Calculated properties

compound; case; theory; remark; segregation energy relative to the middle of the film (negative if favorable) [eV per N]
vacuum-separated Hf0.5Zr0.5O2 (111) slab containing 6 cation planes and constructed from the non-centrosymmetric orthorhombic structure (space group Pca2_1); polar axis c, Hf and Zr in alternate planes, with 1 × (OH⁻ added on the positive face and H⁺ added on the negative face), doped with 2 N for O and 1 O vacancy per 45 Å² cell, dopants in the outermost cation layer at the polarization's positive face; LDA on r2SCAN+rVV10 geometries; "the same calculation in r2SCAN+rVV10 missed its lab check; includes a lasting rearrangement of the host"; -0.890